| Crystal | Symmetry | Method | Atomic volume [Å³/atom] |
|---|---|---|---|
| NbCsRb₂O₄ | I-42m, No. 121 | PBEsol | 24.5 |